First-principles data

Compound, Symmetry, measured, Theory, Result
KAuSnS₄, P1̄, -, r²SCAN+rVV10, density 3.75 g/cm³; energy above competing phases 94 meV/atom; cohesive energy 3.46 eV/atom
Sb₂S₃, P2₁/m, "Sb2S3 (Pnma): cohesive energy = 3.12 eV per atom (heats of formation); Sb2S3 (stibnite, Pnma): density = 4.63 g/cm³ (specific gravity of mineral)", r²SCAN+rVV10, density 4.51 g/cm³; energy above competing phases 21 meV/atom; cohesive energy 3.26 eV/atom
Pd4SiP, P4/mmm, -, DFT-PBEsol, density 8.92 g/cm³; states at Fermi level 0.63 per eV per atom
Li₂HfF₆, P3̄1m, -, DFT-r2SCAN, density 5.20 g/cm³; energy above competing phases -15 meV/atom; cohesive energy 5.36 eV/atom